- trigonal CsAu3Se2 [P-3m1, no. 164]: r²SCAN+SOC intrinsic Seebeck coefficient at 900 K -277 μV/K
- orthorhombic Nd4O4Se3 [Amm2, no. 38]: r²SCAN+SOC intrinsic Seebeck coefficient along the a axis at 900 K -441 μV/K, undoped b-axis Seebeck coefficient at 900 K 609 μV/K, c-axis Seebeck coefficient αc (undoped, T = 900 K) 267 μV/K
- Cu2CdSnTe3S [Cm]: r²SCAN+SOC (remark: The undoped crystal's own electrons and holes change the coefficient by 10 μV/K or more up to 10¹⁸ per cm³ at 300 K, up to 10¹⁹ at 600 K and up to 10²⁰ at 900 K, and the second set's often at heavier doping and lower temperature too. Those values, of which some even have their sign reversed, hang on the gap, and on giving electrons and holes the same relaxation time. r2SCAN usually makes a gap too narrow. HSE06 gives these bands a gap of 0.62 eV) intrinsic Seebeck coefficient at 300 K -112 μV/K, intrinsic Seebeck coefficient at 600 K -83 μV/K, intrinsic Seebeck coefficient at 900 K -62 μV/K
- monoclinic Pb2PdCl6 [P21/c, no. 14]: r²SCAN+SOC intrinsic Seebeck coefficient at 900 K 271 μV/K
- tetragonal DyAgTe2 [P-421m, no. 113]: HSE06 intrinsic Seebeck coefficient at 900 K 49 μV/K
- orthorhombic BiCuSe2 [Pnma, no. 62]: r²SCAN+SOC (remark: The undoped crystal's own electrons and holes change the coefficient by 10 μV/K or more up to 10¹⁹ per cm³ at 600 K and up to 10²⁰ at 900 K, and the second set's often at heavier doping and lower temperature too. Those values, of which some even have their sign reversed, hang on the gap, and on giving electrons and holes the same relaxation time. r2SCAN usually makes a gap too narrow. HSE06 gives these bands a gap of 0.75 eV) intrinsic Seebeck coefficient at 300 K -382 μV/K, intrinsic Seebeck coefficient at 600 K -212 μV/K, intrinsic Seebeck coefficient at 900 K -137 μV/K
- BiTeSe3 [P21/m]: r²SCAN+SOC (remark: The undoped crystal's own electrons and holes change the coefficient by 10 μV/K or more up to 10²¹ per cm³ at 300 K, up to 10²¹ at 600 K and up to 10²¹ at 900 K, and the second set's often at heavier doping and lower temperature too. Those values, of which some even have their sign reversed, hang on the overlap, and on giving electrons and holes the same relaxation time. r2SCAN can close a real gap. HSE06 gives these bands no gap) intrinsic Seebeck coefficient along the direction of highest electrical conductivity at 300 K 2 μV/K, intrinsic Seebeck coefficient along the direction of highest electrical conductivity at 600 K 2 μV/K, intrinsic Seebeck coefficient along the direction of highest electrical conductivity at 900 K -1 μV/K, intrinsic thermopower along the second most conductive direction at 300 K -8 μV/K, intrinsic thermopower along the second most conductive direction at 600 K -10 μV/K, intrinsic thermopower along the second most conductive direction at 900 K -11 μV/K
- monoclinic HfTi2Ni3PdAs4 [Pm, no. 6]: HSE06+SOC intrinsic Seebeck coefficient at 300 K -13 μV/K, intrinsic Seebeck coefficient at 600 K -14 μV/K, intrinsic Seebeck coefficient at 900 K -9 μV/K
- tetragonal BaIr2B2 [I4/mmm, no. 139]: HSE06+SOC intrinsic Seebeck coefficient at 300 K 3 μV/K, intrinsic Seebeck coefficient at 600 K 7 μV/K, intrinsic Seebeck coefficient at 900 K 8 μV/K
- orthorhombic BaPb [Cmcm, no. 63]: HSE06+SOC intrinsic Seebeck coefficient at 300 K -6 μV/K, intrinsic Seebeck coefficient at 600 K -12 μV/K, intrinsic Seebeck coefficient at 900 K -18 μV/K
- orthorhombic AgPS [Pnma, no. 62]: HSE06+SOC intrinsic Seebeck coefficient along the a axis at 600 K 730 μV/K, intrinsic Seebeck coefficient along the a axis at 900 K 548 μV/K, undoped b-axis Seebeck coefficient at 600 K -195 μV/K, undoped b-axis Seebeck coefficient at 900 K -185 μV/K, c-axis Seebeck coefficient αc (undoped, T = 600 K) 345 μV/K, c-axis Seebeck coefficient αc (undoped, T = 900 K) 273 μV/K
- Bi4GeS7 [Cm]: HSE06+SOC intrinsic Seebeck coefficient along the direction of highest electrical conductivity at 300 K -562 μV/K, intrinsic Seebeck coefficient along the direction of highest electrical conductivity at 600 K -319 μV/K, intrinsic Seebeck coefficient along the direction of highest electrical conductivity at 900 K -244 μV/K, intrinsic thermopower along the second most conductive direction at 300 K -416 μV/K, intrinsic thermopower along the second most conductive direction at 600 K -239 μV/K, intrinsic thermopower along the second most conductive direction at 900 K -182 μV/K
- tetragonal BaCu2O2 [I41/amd, no. 141]: r²SCAN+SOC intrinsic Seebeck coefficient along the a axis at 900 K -842 μV/K, c-axis Seebeck coefficient αc (undoped, T = 900 K) -445 μV/K
- Sr3Zn2P4 [C2/m]: r²SCAN+SOC (remark: The undoped crystal's own electrons and holes change the coefficient by 10 μV/K or more up to 10²⁰ per cm³ at 300 K, up to 10²⁰ at 600 K and up to 10²⁰ at 900 K, and the second set's often at heavier doping and lower temperature too. Those values, of which some even have their sign reversed, hang on the overlap, and on giving electrons and holes the same relaxation time. r2SCAN can close a real gap. HSE06 gives these bands a gap of 0.26 eV) 300 K undoped thermopower along the axis of third-highest σ 45 μV/K, 600 K undoped thermopower along the axis of third-highest σ 64 μV/K, 900 K undoped thermopower along the axis of third-highest σ 72 μV/K
- tetragonal CaSn4Te5 [I4/mmm, no. 139]: r²SCAN+SOC (remark: The undoped crystal's own electrons and holes change the coefficient by 10 μV/K or more up to 10¹⁹ per cm³ at 600 K and up to 10¹⁹ at 900 K, and the second set's often at heavier doping and lower temperature too. Those values hang on the gap, and on giving electrons and holes the same relaxation time. r2SCAN usually makes a gap too narrow. HSE06 gives these bands a gap of 0.32 eV) intrinsic Seebeck coefficient at 300 K 109 μV/K, intrinsic Seebeck coefficient at 600 K 99 μV/K, intrinsic Seebeck coefficient at 900 K 84 μV/K
- SrAg2SnSe4 [I222]: r²SCAN+SOC (remark: The undoped crystal's own electrons and holes change the coefficient by 10 μV/K or more up to 10¹⁸ per cm³ at 300 K, up to 10¹⁹ at 600 K and up to 10¹⁹ at 900 K, and the second set's often at heavier doping and lower temperature too. Those values hang on the gap, and on giving electrons and holes the same relaxation time. r2SCAN usually makes a gap too narrow. HSE06 gives these bands a gap of 0.62 eV) intrinsic Seebeck coefficient at 300 K -47 μV/K, intrinsic Seebeck coefficient at 600 K -21 μV/K, intrinsic Seebeck coefficient at 900 K 8 μV/K
- tetragonal Ag2CuAsSe4 [I-4, no. 82]: r²SCAN+SOC (remark: The undoped crystal's own electrons and holes change the coefficient by 10 μV/K or more up to 10¹⁹ per cm³ at 300 K, up to 10²⁰ at 600 K and up to 10²⁰ at 900 K, and the second set's often at heavier doping and lower temperature too. Those values, of which some even have their sign reversed, hang on the gap, and on giving electrons and holes the same relaxation time. r2SCAN can close a real gap. HSE06 gives these bands a gap of 0.41 eV) intrinsic Seebeck coefficient at 300 K -50 μV/K, intrinsic Seebeck coefficient at 600 K -24 μV/K, intrinsic Seebeck coefficient at 900 K -1 μV/K
- tetragonal Zr2Pd2AlBi [I-42d, no. 122]: HSE06+SOC intrinsic Seebeck coefficient along the a axis at 600 K -304 μV/K, intrinsic Seebeck coefficient along the a axis at 900 K -230 μV/K, c-axis Seebeck coefficient αc (undoped, T = 600 K) -300 μV/K, c-axis Seebeck coefficient αc (undoped, T = 900 K) -261 μV/K
- tetragonal AgCd2AlTe4 [I-42m, no. 121]: HSE06+SOC intrinsic Seebeck coefficient at 900 K -585 μV/K
- triclinic BaAg2SiSeS3 [P1, no. 1]: r²SCAN+SOC intrinsic Seebeck coefficient along the direction of highest electrical conductivity at 600 K -335 μV/K, intrinsic Seebeck coefficient along the direction of highest electrical conductivity at 900 K -214 μV/K, intrinsic thermopower along the second most conductive direction at 600 K -224 μV/K, intrinsic thermopower along the second most conductive direction at 900 K -145 μV/K, 600 K undoped thermopower along the axis of third-highest σ -206 μV/K, 900 K undoped thermopower along the axis of third-highest σ -141 μV/K
- ZnIn2SnSb4 [I-42m]: HSE06+SOC intrinsic Seebeck coefficient at 300 K -294 μV/K, intrinsic Seebeck coefficient at 600 K -162 μV/K, intrinsic Seebeck coefficient at 900 K -130 μV/K
- tetragonal AgScCr2O8 [I-4m2, no. 119]: HSE06+SOC intrinsic Seebeck coefficient at 900 K -605 μV/K
- TiRhBi [F-43m]: r²SCAN+SOC (remark: The undoped crystal's own electrons and holes change the coefficient by 10 μV/K or more up to 10¹⁹ per cm³ at 900 K, and the second set's often at heavier doping and lower temperature too. Those values hang on the gap, and on giving electrons and holes the same relaxation time) intrinsic Seebeck coefficient at 600 K 268 μV/K, intrinsic Seebeck coefficient at 900 K 240 μV/K
- orthorhombic BaAl2Si2 [Pnma, no. 62]: r²SCAN+SOC (remark: The undoped crystal's own electrons and holes change the coefficient by 10 μV/K or more up to 10²⁰ per cm³ at 300 K, up to 10²⁰ at 600 K and up to 10²¹ at 900 K, and the second set's often at heavier doping and lower temperature too. Those values, of which some even have their sign reversed, hang on the overlap, and on giving electrons and holes the same relaxation time. r2SCAN can close a real gap. HSE06 gives these bands no gap) intrinsic Seebeck coefficient along the a axis at 300 K 8 μV/K, intrinsic Seebeck coefficient along the a axis at 600 K 24 μV/K, intrinsic Seebeck coefficient along the a axis at 900 K 49 μV/K, undoped b-axis Seebeck coefficient at 300 K -1 μV/K, undoped b-axis Seebeck coefficient at 600 K -33 μV/K, undoped b-axis Seebeck coefficient at 900 K -53 μV/K
- orthorhombic BaBi2Se4 [Cmcm, no. 63]: r²SCAN+SOC (remark: The undoped crystal's own electrons and holes change the coefficient by 10 μV/K or more up to 10¹⁸ per cm³ at 300 K, up to 10¹⁹ at 600 K and up to 10²⁰ at 900 K, and the second set's often at heavier doping and lower temperature too. Those values, of which some even have their sign reversed, hang on the gap, and on giving electrons and holes the same relaxation time. r2SCAN usually makes a gap too narrow. HSE06 gives these bands a gap of 0.38 eV) intrinsic Seebeck coefficient along the a axis at 300 K -340 μV/K, intrinsic Seebeck coefficient along the a axis at 600 K -222 μV/K, intrinsic Seebeck coefficient along the a axis at 900 K -191 μV/K, undoped b-axis Seebeck coefficient at 300 K -320 μV/K, undoped b-axis Seebeck coefficient at 600 K -167 μV/K, undoped b-axis Seebeck coefficient at 900 K -121 μV/K
- chalcopyrite BeGeP2: HSE06+SOC intrinsic Seebeck coefficient along the a axis at 900 K 22 μV/K, c-axis Seebeck coefficient αc (undoped, T = 900 K) 326 μV/K
- tetragonal SrBiS2F [P4/nmm, no. 129]: HSE06+SOC intrinsic Seebeck coefficient at 600 K -152 μV/K, intrinsic Seebeck coefficient at 900 K -122 μV/K
- orthorhombic MgHgTe2 [Pmn21, no. 31]: r²SCAN+SOC (remark: The undoped crystal's own electrons and holes change the coefficient by 10 μV/K or more up to 10¹⁸ per cm³ at 900 K, and the second set's often at heavier doping and lower temperature too. Those values hang on the gap, and on giving electrons and holes the same relaxation time. r2SCAN usually makes a gap too narrow. HSE06 gives these bands a gap of 1.14 eV) intrinsic Seebeck coefficient along the a axis at 600 K -320 μV/K, intrinsic Seebeck coefficient along the a axis at 900 K -220 μV/K, undoped b-axis Seebeck coefficient at 600 K -632 μV/K, undoped b-axis Seebeck coefficient at 900 K -412 μV/K, c-axis Seebeck coefficient αc (undoped, T = 600 K) -482 μV/K, c-axis Seebeck coefficient αc (undoped, T = 900 K) -300 μV/K
- orthorhombic CaYCuTe2Se [Cmcm, no. 63]: HSE06+SOC intrinsic Seebeck coefficient along the a axis at 600 K -190 μV/K, intrinsic Seebeck coefficient along the a axis at 900 K -157 μV/K, undoped b-axis Seebeck coefficient at 600 K 80 μV/K, undoped b-axis Seebeck coefficient at 900 K 70 μV/K, c-axis Seebeck coefficient αc (undoped, T = 600 K) 332 μV/K, c-axis Seebeck coefficient αc (undoped, T = 900 K) 136 μV/K
- tetragonal BaTaO2N [P4/mmm, no. 123]: r²SCAN+SOC (remark: The undoped crystal's own electrons and holes change the coefficient by 10 μV/K or more up to 10¹⁹ per cm³ at 900 K, and the second set's often at heavier doping and lower temperature too. Those values hang on the gap, and on giving electrons and holes the same relaxation time. r2SCAN usually makes a gap too narrow. HSE06 gives these bands a gap of 1.43 eV) intrinsic Seebeck coefficient at 300 K 72 μV/K, intrinsic Seebeck coefficient at 600 K 37 μV/K, intrinsic Seebeck coefficient at 900 K -6 μV/K
- orthorhombic Th2B2C3 [Pnnm, no. 58]: r²SCAN+SOC (remark: The undoped crystal's own electrons and holes change the coefficient by 10 μV/K or more up to 10²¹ per cm³ at 300 K, up to 10²¹ at 600 K and up to 10²¹ at 900 K, and the second set's often at heavier doping and lower temperature too. Those values, of which some even have their sign reversed, hang on the overlap, and on giving electrons and holes the same relaxation time. r2SCAN can close a real gap. HSE06 gives these bands no gap) intrinsic Seebeck coefficient along the a axis at 300 K -18 μV/K, intrinsic Seebeck coefficient along the a axis at 600 K -29 μV/K, intrinsic Seebeck coefficient along the a axis at 900 K -34 μV/K, undoped b-axis Seebeck coefficient at 300 K -13 μV/K, undoped b-axis Seebeck coefficient at 600 K -13 μV/K, undoped b-axis Seebeck coefficient at 900 K -3 μV/K
- monoclinic Sr2Sb2O2Se3 [C2/m, no. 12]: HSE06+SOC intrinsic Seebeck coefficient along the direction of highest electrical conductivity at 600 K -552 μV/K, intrinsic Seebeck coefficient along the direction of highest electrical conductivity at 900 K -314 μV/K, intrinsic thermopower along the second most conductive direction at 600 K 450 μV/K, intrinsic thermopower along the second most conductive direction at 900 K 310 μV/K, 600 K undoped thermopower along the axis of third-highest σ 772 μV/K, 900 K undoped thermopower along the axis of third-highest σ 554 μV/K